DFT results

At the r2SCAN+rVV10 level, a neutral W vacancy (site 4 of 4) in W4S7Se (space group P3m1) (48-atom cell, from the pure elements) (remark: doubtful: it includes the strain energy of another functional's geometry) shows a formation enthalpy of 6.50 eV.